Calculated properties

## SrMg2Bi2 (P-3m1)
r2SCAN+rVV10 results
D_calc: 5.82 g/cc
energy relative to competing phases: -105 meV/atom
cohesive energy per atom: 2.89 eV/atom

## KLi₂As (Pmmn)
r2SCAN results
modulus of rigidity: 14 GPa
Young modulus: 35 GPa

## NiGaO₃ (P1̄)
r2SCAN+U results
modulus of rigidity: 97 GPa
Young modulus: 252 GPa

## Ba₂ScSbO₆ (Fm3̄m)
diffusion Monte Carlo on cohesion (with LDA's fixed nodes, against r2SCAN) results
ΔE_coh (DMC − DFT): -0.07 eV/atom